Calculated properties

As at the coincidence-site interface formed by joining Cu(111) to Ru(0001), one solute atom per 0.72 nm², matched at 13:12 surface cells, rotated by 16.1°, Ru strained by -2.7% and -2.7% by RPBE (remark: not checked against measurements; an idealized interface, with no sites tried inside the Ru) -> ΔE_seg for the most stable segregation site, bulk Cu substitutional reference (negative = attractive) -0.44 eV
SiC [P6₃mc], F_C at the C core of the vacancy-type Frank partial dislocation, 4H polytype, Burgers vector 1/4[0001], line along ⟨11-20⟩, fault plane (0001), lowest core structure found, one defect per 12.3 Å of line by dielectric-dependent r2SCAN hybrid on r2SCAN geometries (remark: the same calculation in r2SCAN missed its lab check in Si) -> binding energy to the dislocation in charge state +1 (positive = attractive) 4.30 eV
ordered Mg₀.₂₅Zn₀.₇₅Se [P4̄3m], interstitial aluminum atom, an ordered alloy, with the pure elements as reservoirs by rev-vdW-DF2 with HSE06 band edges (remark: a lower state may be missing; the guest may have taken a host atom's site; not checked against measurements) -> defect formation energy E^f for a mid-gap Fermi level 1.83 eV, lowest-formation-energy charge state at midgap 1 e
α-quartz SiO₂(0001) with a bare, siloxane-reconstructed surface, etch step (*O)3SiF + HCl(g) → (*O)2SiClF + *OH (HCl breaking the Si-O back bond; once the site has reacted with 1 HF), 1.44 nm² cell by HSE06-D3(BJ)//r2SCAN+rVV10 (remark: r2SCAN+rVV10 missed its lab check on barriers) -> activation barrier relative to the adsorbed reactants 1.42 eV, transition-state energy relative to the separated reactants 1.18 eV, energy barrier for the reverse reaction 0.36 eV, overall barrier height (largest energy of any state relative to any preceding state) 1.42 eV
Ru at the Rh/TiN coincidence phase boundary with (111) planes facing each other and N-terminated TiN, one solute atom per 1.00 nm², matched at 16:13 surface cells, rotated by 13.9°, TiN strained by -0.4% and -0.4% by r²SCAN (remark: this method missed its lab check; an idealized interface, with no sites tried inside the TiN; the host has moments that may be an artifact) -> change in ideal work of separation per segregant atom, Rice-Wang thermodynamic model, segregant on the TiN fracture surface (negative if embrittling) 0.96 eV, ΔW_sep/A, solute on the TiN fracture surface 0.15 J/m2
amorphous indium zinc oxide with an atomic In:Zn ratio of 2:1, In atom (bonded to 5 O at 2.09 to 2.24 Å), defect-free, quenched sample 3 by HSE06 on r2SCAN geometries (remark: such values missed their lab check, which had only other elements; a learned potential made the glass) -> ¹¹⁵In nuclear quadrupole coupling constant (C_Q) 208 MHz
uncovered Pt(111) surface, reaction F* + SiF3* → SiF4 (ligand's removal by a reducing agent's fragment; following SiF4 → SiF3* + F*; the grafted Si is bonded to one Pt of the surface), 1.07 nm² cell by transition-state theory on RPBE//r2SCAN+rVV10 (remark: not checked against measurements; its electronic state is in doubt) -> log10 of the rate coefficient for crossing the barrier, in s⁻¹, at 100 °C 9.8, log10 of the rate coefficient for crossing the barrier, in s⁻¹, at 200 °C 10.3, log10 of the rate coefficient for crossing the barrier, in s⁻¹, at 300 °C 10.6, log10 of the rate coefficient for crossing the barrier, in s⁻¹, at 400 °C 10.8
near-interface Si vacancy at nitrided SiO₂ on the polar faces of 4H-SiC, 3.2 Å into the 4H-SiC from interface 1, the Si face, (0001), of 4H-SiC against nitrided SiO2, at a site bonded to 4 C, Fermi level at the VBM of 4H-SiC, against Si by HSE06 (remark: one site in one model; the defect moves or rebonds away from this site; its rebonding leaves an atom further out short of a bond; not checked against measurements) -> ΔH_f (q = +2) 4.00 eV, ΔH_f (q = +1) 5.01 eV